trigonal TiPdTe₄ (space group P-3m1), tin substitutional on titanium (Sn_{Ti}), 1 in 4; MACE-MPA-0 (machine-learned potential) (remark: doubtful: it includes the strain energy of another functional's geometry); energy of substitution 1.50 eV
trigonal ScPdP (space group P31m), neutral phosphorus-site vacancy (V_{P}) (next to 6 Pd and 3 Sc), 27-atom cell; HISS; mean density of states in a window of roughly ±0.4 eV centred on EF 0.150 states/eV per atom
cubic Ti₃In (space group Fm-3m), (110)-oriented surface, 4.6 Å film; r²SCAN (remark: doubtful: the cells may differ in a second way, such as a distortion that only some of them made, so their differences needn't come from the stated change); magnetic moment 0.75 μB/atom
tetragonal Ag₄Pt₅ (space group I4/mmm); HSE; volume 16.1 Å3/atom
tetragonal HfZrTi₃N₅ (space group I4mm), carbon substitutional on nitrogen (C_{N}) (next to 1 Hf, 4 Ti and 1 Zr), 10% C; r²SCAN; mean density of states in a window of roughly ±0.4 eV centred on EF 0.386 states/eV per atom
hexagonal Ta₃B₂As (space group P6₃/mmc), neutral arsenic on the boron site (As_{B}), 36-atom cell; r²SCAN; average outward displacement of the defect's nearest neighbors 0.189 Å; maximum atomic displacement in the host lattice 0.252 Å
tetragonal Ta₄AlGe (space group I422), bismuth substitutional on germanium (Bi_{Ge}), 1 in 4; r²SCAN+SOC (remark: doubtful: it includes the strain energy of another functional's geometry); energy of substitution 3.70 eV
ζ′-Au₅Sn; HSE; heat of formation -0.04 eV atom⁻¹ [experiment: formation enthalpy -34.8 kJ/mol (ζ′, hcp)]
tetragonal Rb₂CdCl₂Br₂ (space group I4/mmm), selenium substitutional on bromine (Se_{Br}), 1 in 10; HSE (remark: doubtful); calculated maximum gap around the Fermi energy 1.621 eV
monoclinic Ni₃Pd₃InSn (space group Pm); r²SCAN; volume 14.4 Å3/atom
AgCuSn (space group F-43m); optB88-vdW; mean density of states in a window of roughly ±0.4 eV centred on EF 0.366 states/eV per atom
Nb2W3Mo2 (space group R-3m); GGA-PBEsol; mean density of states in a window of roughly ±0.4 eV centred on EF 0.466 states/eV per atom
Cs2MoBr6 (space group Fm-3m), Te substituting for Br, 1 in 24; AM05 (remark: doubtful: it includes the strain energy of another functional's geometry); energy of substitution 1.54 eV
TaCo2B4 (space group Immm), (010) surface, 7.8 Å film; HSE; calculated energy band gap 0.00 eV
Ta2VMo3 (space group P4/mmm); HSEsol; calculated energy band gap 0.00 eV
Rb2TiF5 (space group Immm); GGA-PBEsol; mean density of states in a window of roughly ±0.4 eV centred on EF 0.383 states/eV per atom; spin polarization near the Fermi level 97.54 %; maximum local spin moment 0.695 μ_B
orthorhombic Sn₅Ge₃O₈ (space group Pmm2), 2D slab, 1 layer; DFT-LDA; electron affinity 3.52 eV
Zn3SSe2 (space group I-4m2), (100) surface, 7.8 Å film; HISS+SOC; electron affinity 3.28 eV
orthorhombic TaPd₃ (space group Pmmn), (001)-oriented surface, 14.5 Å film; r²SCAN+SOC; surface energy per unit area 1.83 J/m^2
rhombohedral IrRh₂NiAl₄ (space group R-3m), (10-10)-oriented surface, 3.6 Å film; HSE; work function φ 4.48 eV
orthorhombic BaIr₂In₅ (space group Immm), (100)-oriented surface, 8.7 Å film; HSE; work function φ 3.94 eV
NaAg2Cl3 (space group I4/mmm), (110) surface, 11.0 Å film; DFT-LDA; electron affinity 4.37 eV
monoclinic LuAlC (space group P2₁/m); GGA-PBEsol; volume 15.0 Å3/atom
orthorhombic GeO (space group Pca2₁), hydrogen substitutional on oxygen (H_{O}), 1 in 16; r²SCAN+rVV10; total spin magnetic moment of the cell 1 μ_B; maximum local spin moment 0.119 μ_B
trigonal TaW₃S₂Se₆ (space group P3m1), neutral tantalum on the tungsten site (Ta_{W}) (site 2 of 3), 36-atom cell; DFT-LDA; mean density of states in a window of roughly ±0.4 eV centred on EF 0.304 states/eV per atom
tetragonal HfCoGe₂ (space group P4/nmm), tungsten substitutional on hafnium (W_{Hf}), 1 in 8; HSE; mean density of states in a window of roughly ±0.4 eV centred on EF 0.324 states/eV per atom
tetragonal TiNbMo₂ (space group P4/mmm), silver substitutional on molybdenum (Ag_{Mo}), 1 in 16; MACE-MPA-0 (machine-learned potential); energy of substitution 0.44 eV
orthorhombic MgCd₃S₂Se₂ (space group Amm2), neutral sulfur-site vacancy (V_{S}) (next to 4 Cd), 32-atom cell; HSE; average outward displacement of the defect's nearest neighbors -0.244 Å; maximum atomic displacement in the host lattice 0.680 Å
orthorhombic PuCo₂Si₂ (space group Fmmm), palladium substitutional on cobalt (Pd_{Co}), 1 in 12; MACE-MPA-0 (machine-learned potential); energy of substitution -0.17 eV
tetragonal CaGa₂SiN₄ (space group I-42m), (100)-oriented surface, 12.3 Å film; GGA-PBEsol; electron affinity 4.94 eV
orthorhombic YNiAl₂ (space group Cmmm), (100)-oriented surface, 4.2 Å film; HSE; calculated energy band gap 0.00 eV
CsHSe, (100)-oriented film, about 10 Å thick (on the ordered crystal's own axes), with Rb for the outermost Cs; TASK; IP 4.33 eV